Calculated properties

When cubic ScNiBi(100) with a tantalum nitride (10-10) (P-6m2) overlayer is calculated with r2SCAN+rVV10 (remark: this method failed a lab check: work of separation), the W$_{sep}$ is 1.84 J/m².
When tetragonal barium titanate (100) with a half-Heusler ThNiSn(100) overlayer is calculated with r2SCAN+rVV10, the W$_{sep}$ is 1.83 J/m², the shortest interatomic distance across the interface is 1.81 Å and the interfacial dipole is -0.340 eV.
We ran r2SCAN+rVV10 on R-3m SnSb2Te4(0001) on Pnma Sb2S3(100) and found that its W$_{sep}$ is 0.224 J/m², its shortest interatomic distance across the interface is 3.61 Å and its interfacial dipole is -0.0688 eV.
We ran r2SCAN+rVV10 on grossite calcium dialuminate (110) with an orthorhombic zirconium monosilicide (111) overlayer (remark: this method failed a lab check: work of separation) and found that its W$_{sep}$ is 1.66 J/m².
When orthorhombic aluminum tetraoxycarbide (110) with a fcc copper(111) overlayer is calculated with r2SCAN+rVV10 (remark: this method failed a lab check: work of separation), the W$_{sep}$ is 0.779 J/m².
We ran r2SCAN+rVV10 on tetragonal Bi$_2$OS$_2$(001) with a fcc gold(100) overlayer (remark: this method failed a lab check: work of separation) and found that its W$_{sep}$ is 0.957 J/m².
When trigonal tin disulfide (0001) with a monoclinic Ba$_2$Bi$_2$O$_5$(100) overlayer is calculated with r2SCAN+rVV10, the W$_{sep}$ is 0.288 J/m², the shortest interatomic distance across the interface is 3.13 Å and the interfacial dipole is -0.409 eV.
When P42/nmc HfO2(101) on 6H SiC(0001)B is calculated with r2SCAN+rVV10, the W$_{sep}$ is 2.28 J/m², the shortest interatomic distance across the interface is 1.48 Å and the interfacial dipole is -0.984 eV.
When cubic magnesium stannide (111) with a monoclinic hafnium tritelluride (001) overlayer is calculated with r2SCAN+rVV10 (remark: this method failed a lab check: work of separation), the W$_{sep}$ is 0.763 J/m².
We ran r2SCAN+rVV10 on trigonal lanthanum oxide (0001) with a tantalum nitride (10-10) (P-62m) overlayer (remark: this method failed a lab check: work of separation) and found that its W$_{sep}$ is 2.43 J/m².
When fcc cobalt(111) with a tetragonal BaNb$_4$O$_6$(001) overlayer is calculated with r2SCAN+rVV10, the W$_{sep}$ is 1.74 J/m², the shortest interatomic distance across the interface is 2.15 Å and the contact potential is -1.95 eV.
We ran r2SCAN+rVV10 on Fm-3m TiN(100) on F-43m AlSb(110) (remark: this method failed a lab check: work of separation) and found that its W$_{sep}$ is 0.715 J/m².